Formula; System; Method; Remark; Result
aqueous equilibrium [MoO2(HPO4)(OH)(H2O)2]⁻ ⇌ [MoO3(HPO4)]²⁻ + 2 H2O + H⁺; ligand, in any protonation state: phosphate; PBE0-D3(BJ)/SMD//B3LYP-D4 with 12 explicit outer waters; "the same calculation in ωB97M-V/SMD missed its lab check; the method's mean absolute error on like measurements is 2.2 log units"; pKa value at 25 °C -0.8
Mn(C6H6O7)(H2O)3(aq) + H2O = Mn(C6H5O7)(H2O)4⁻ + H⁺; ligand, in any protonation state: citrate; PBE0-D3(BJ)/SMD//B3LYP-D4 with 12 explicit outer waters; "the same calculation in ωB97M-V/SMD missed its lab check; the method's mean absolute error on like measurements is 2.2 log units"; pKa value at 25 °C 3.2
dissociation of [Sr(NO3)(H2O)8]⁺ into [Sr(NO3)(OH)(H2O)6], H2O and H⁺ in water; ligand, in any protonation state: nitrate; r²SCAN-D4/SMD//B3LYP-D4 with no outer waters and a literature proton hydration energy; "the same calculation in ωB97M-V/SMD missed its lab check; the method's mean absolute error on like measurements is 4.0 log units"; pKa value at 25 °C 17.4
deprotonation of [Ti(C6H4O2)2(H2O)2] to [Ti(C6H4O2)2(OH)(H2O)]⁻ and H⁺ in aqueous solution; ligand, in any protonation state: catecholate; ωB97M-V/C-PCM//B3LYP-D4 with no outer waters and a literature proton hydration energy; the same calculation in ωB97M-V/SMD missed its lab check; pKa value at 25 °C -1.6
the aqueous equilibrium [Sr(C6H5O7)(H2O)5]⁻ ⇌ [Sr(C6H5O7)(OH)(H2O)4]²⁻ + H⁺; ligand, in any protonation state: citrate; r²SCAN-D4/SMD//B3LYP-D4 with 12 explicit outer waters; "the same calculation in ωB97M-V/SMD missed its lab check; the method's mean absolute error on like measurements is 2.6 log units"; pKa value at 25 °C 13.4
reaction [Ag(C2H7NO)(H2O)]⁺(aq) ⇌ [Ag(C2H7NO)(OH)](aq) + H⁺(aq); ligand, in any protonation state: ethanolamine; PBE0-D3(BJ)/SMD//B3LYP-D4 with 12 explicit outer waters; "the same calculation in ωB97M-V/SMD missed its lab check; the method's mean absolute error on like measurements is 2.2 log units"; pKa value at 25 °C 9.5
deprotonation of [Au(C2H4NO2)(H2O)] to [Au(C2H4NO2)(OH)]⁻ and H⁺ in aqueous solution; ligand, in any protonation state: glycinate; DLPNO-CCSD(T)/CBS//B3LYP-D4 plus ωB97M-V/SMD solvation with no outer waters and a literature proton hydration energy; "the same calculation in ωB97M-V/SMD missed its lab check; the method's mean absolute error on like measurements is 4.4 log units"; pKa value at 25 °C 5.9
dissociation of aqueous [Hf(HPO4)(H2PO4)(OH)(H2O)3] into [Hf(HPO4)2(OH)(H2O)2]⁻, H⁺ and H2O; ligand, in any protonation state: phosphate; ωB97M-V/SMD//B3LYP-D4 with 12 explicit outer waters; "this method missed its lab check; the method's mean absolute error on like measurements is 1.6 log units"; "pKa value at 25 °C 2.0; standard reaction free energy ΔG° at 25 °C 11.5 kJ/mol"
reaction [Mn(HSO4)(H2O)5]⁺(aq) ⇌ [Mn(SO4)(H2O)5](aq) + H⁺(aq); ligand, in any protonation state: sulfate; PBE0-D3(BJ)/SMD//B3LYP-D4 with no outer waters and a literature proton hydration energy; "the same calculation in ωB97M-V/SMD missed its lab check; the method's mean absolute error on like measurements is 4.1 log units"; pKa value at 25 °C -0.4
reaction [Ru(C5H7O2)(H2O)4]⁺(aq) ⇌ [Ru(C5H7O2)(OH)(H2O)3](aq) + H⁺(aq); ligand, in any protonation state: acetylacetonate; LC-ωPBE-D3(BJ)/SMD//B3LYP-D4 with no outer waters and a literature proton hydration energy; "the same calculation in ωB97M-V/SMD missed its lab check; the method's mean absolute error on like measurements is 4.1 log units; a structure keeps a stray imaginary mode"; pKa value at 25 °C 14.1
the aqueous equilibrium [Zr(C6H5O7)(OH)(H2O)4] ⇌ [Zr(C6H5O7)(OH)2(H2O)2]⁻ + H2O + H⁺; ligand, in any protonation state: citrate; r²SCAN-D4/SMD//B3LYP-D4 with 12 explicit outer waters; "the same calculation in ωB97M-V/SMD missed its lab check; the method's mean absolute error on like measurements is 2.6 log units"; pKa value at 25 °C 1.3
equilibrium between [Mn(C2H3O2)(H2O)4]⁺ + H2O and [Mn(C2H3O2)(OH)(H2O)4] + H⁺ in water; ligand, in any protonation state: acetate; r²SCAN-D4/SMD//B3LYP-D4 with no outer waters and a literature proton hydration energy; "the same calculation in ωB97M-V/SMD missed its lab check; the method's mean absolute error on like measurements is 4.0 log units"; pKa value at 25 °C 12.1